Compound & Symmetry & Case & Method & Result \\
\hline
V5Al2C3 & R-3m & (0001) surface, ending in Al over V and C and, on the other side, ending in V over C & r2SCAN & surface energy averaged over both terminations 2.42 J m⁻²; azimuthally averaged mean surface stress (tensile > 0) 0.3 N/m \\
monoclinic Ca2PtRhO6 & C2/m & (001) facet, outermost layer O, subsurface Rh and, on the other side, outermost layer CaO, subsurface O & r2SCAN & surface energy averaged over both terminations 1.61 J m⁻²; azimuthally averaged mean surface stress (tensile > 0) 0.1 N/m \\
Mo2Ir3B5 & Imm2 & (010) surface, ending in Ir over Mo and, on the other side, ending in IrB over Ir & r2SCAN & surface energy averaged over both terminations 2.90 J m⁻²; azimuthally averaged mean surface stress (tensile > 0) 0.7 N/m \\
tetragonal CdBeS2 & I-42d & (001) facet, outermost layer Cd (out of CdBe), subsurface 2 S and, on the other side, outermost layer Be (out of CdBe), subsurface 2 S & r2SCAN & surface energy averaged over both terminations 0.80 J m⁻²; empty surface state depth below E_C 0.15 eV; azimuthally averaged mean surface stress (tensile > 0) -0.3 N/m \\
Nb2PtGa3 & P63/mmc & (0001) surface, ending in 3 Ga over Nb and, on the other side, ending in Nb over Pt & r2SCAN & surface energy averaged over both terminations 2.13 J m⁻²; azimuthally averaged mean surface stress (tensile > 0) 3.3 N/m \\
orthorhombic ZrGa2 & Cmmm & (110) facet, outermost layer Ga, subsurface Zr and, on the other side, outermost layer Ga, subsurface Ga and Zr & r2SCAN & surface energy averaged over both terminations 1.61 J m⁻²; azimuthally averaged mean surface stress (tensile > 0) 2.7 N/m \\
MgIn3 & Pm-3m & (100) surface, ending in MgIn over 2 In and, on the other side, ending in 2 In over MgIn & r2SCAN & surface energy averaged over both terminations 0.50 J m⁻²; azimuthally averaged mean surface stress (tensile > 0) 1.5 N/m \\
tetragonal iron monoaluminide & P4/mmm & (001) facet, outermost layer Fe, subsurface Al and, on the other side, outermost layer Al, subsurface Fe & r2SCAN & surface energy averaged over both terminations 2.20 J m⁻²; azimuthally averaged mean surface stress (tensile > 0) 1.8 N/m \\
tetragonal manganese distannide & I4/mcm & (100) facet, outermost layer Mn, subsurface Sn and, on the other side, outermost layer Sn, subsurface Sn & r2SCAN & surface energy averaged over both terminations 0.90 J m⁻²; azimuthally averaged mean surface stress (tensile > 0) 0.0 N/m \\
tetragonal LaRu2GeP & I4mm & (001) facet, outermost layer a half-occupied layer of La, subsurface P and, on the other side, outermost layer a half-occupied layer of La, subsurface Ge & r2SCAN & surface energy averaged over both terminations 1.20 J m⁻²; azimuthally averaged mean surface stress (tensile > 0) 1.0 N/m \\
orthorhombic Ca2InN & Cmcm & (010) facet, outermost layer In, subsurface In and, on the other side, outermost layer Ca, subsurface N & r2SCAN & surface energy averaged over both terminations 0.95 J m⁻²; azimuthally averaged mean surface stress (tensile > 0) 0.1 N/m \\
NiPt5 & Cmmm & (001) surface, ending in NiPt2 over 3 Pt and, on the other side, ending in 3 Pt over NiPt2 & r2SCAN & surface energy averaged over both terminations 2.17 J m⁻²; azimuthally averaged mean surface stress (tensile > 0) 2.8 N/m \\
monoclinic SrCu(OH)4·H2O & P2/c & (10-1) facet, outermost layer H, subsurface a half-occupied layer of O and Cu and, on the other side, outermost layer H, subsurface a half-occupied layer of O, H, H, SrO, H and 2 O & r2SCAN & surface energy averaged over both terminations 0.42 J m⁻²; empty surface state depth below E_C 1.00 eV; azimuthally averaged mean surface stress (tensile > 0) 0.1 N/m \\
tetragonal Sc3MgRu2 & P4/mmm & (001) facet, outermost layer Mg, subsurface Sc and, on the other side, outermost layer Sc, subsurface Ru & r2SCAN & surface energy averaged over both terminations 0.82 J m⁻²; azimuthally averaged mean surface stress (tensile > 0) 1.0 N/m \\
tetragonal NdFe4Al8 & I4/mmm & (101) facet, outermost layer Al, subsurface Fe2Al2 and, on the other side, outermost layer Al, subsurface NdFe2Al2 & r2SCAN & surface energy averaged over both terminations 1.73 J m⁻²; azimuthally averaged mean surface stress (tensile > 0) 0.5 N/m \\
tetragonal Sc2Rh5ZnB2 & P4/mbm & (210) facet, outermost layer Sc, subsurface Rh (out of Rh3Zn) and Sc and, on the other side, outermost layer Sc, subsurface Rh2Zn (out of Rh3Zn) and Sc & r2SCAN & surface energy averaged over both terminations 2.24 J m⁻²; azimuthally averaged mean surface stress (tensile > 0) 1.6 N/m \\
tetragonal yttrium tetraboride & P4/mbm & (221) facet, outermost layer 2 B, subsurface Y and, on the other side, outermost layer Y, subsurface 4 B & r2SCAN & surface energy averaged over both terminations 2.00 J m⁻²; azimuthally averaged mean surface stress (tensile > 0) 1.2 N/m \\
monoclinic CuGaTeSe & Cc & (11-1) facet, outermost layer Cu, subsurface Se and, on the other side, outermost layer Te, subsurface Ga & r2SCAN+rVV10 & surface energy averaged over both terminations 0.57 J m⁻²; azimuthally averaged mean surface stress (tensile > 0) 0.2 N/m \\
Y3Mg3PdGa2 & P-62m & (11-20) surface, ending in 2 Mg over PdGa2 and, on the other side, ending in Mg over 2 Y & r2SCAN & surface energy averaged over both terminations 1.19 J m⁻²; azimuthally averaged mean surface stress (tensile > 0) 0.9 N/m \\
chalcopyrite CuBSe2 & - & (101) facet, outermost layer Cu, subsurface Se and, on the other side, outermost layer Se, subsurface B & r2SCAN & surface energy averaged over both terminations 0.48 J m⁻²; empty surface state depth below E_C 0.32 eV; azimuthally averaged mean surface stress (tensile > 0) -0.2 N/m \\
orthorhombic ZrMnSi2 & Immm & (011) facet, outermost layer a half-occupied layer of Si, subsurface Mn and, on the other side, outermost layer a half-occupied layer of Si, subsurface Zr & r2SCAN & surface energy averaged over both terminations 2.08 J m⁻²; azimuthally averaged mean surface stress (tensile > 0) 1.0 N/m \\
cubic Th6Mg23 & Fm-3m & (110) facet, outermost layer 2 Mg, subsurface 2 Th and, on the other side, outermost layer Th2Mg11, subsurface 2 Mg & r2SCAN & surface energy averaged over both terminations 0.97 J m⁻²; azimuthally averaged mean surface stress (tensile > 0) 0.9 N/m \\
monoclinic Ni3Sn4 & C2/m & (100) facet, outermost layer a half-occupied layer of Sn, subsurface Ni and, on the other side, outermost layer a half-occupied layer of Sn, subsurface Sn and Ni & r2SCAN & surface energy averaged over both terminations 1.16 J m⁻²; azimuthally averaged mean surface stress (tensile > 0) 0.7 N/m \\
cubic MnPt7 & Fm-3m & (100) facet, outermost layer MnPt3, subsurface 4 Pt and, on the other side, outermost layer 4 Pt, subsurface MnPt3 & r2SCAN & surface energy averaged over both terminations 2.09 J m⁻²; azimuthally averaged mean surface stress (tensile > 0) 2.9 N/m \\